ferroelectric LiTaO3 in R3c, P on O's site by DFT (r2SCAN) => P–O nearest-neighbour bond length for charge +7 1.71 angstrom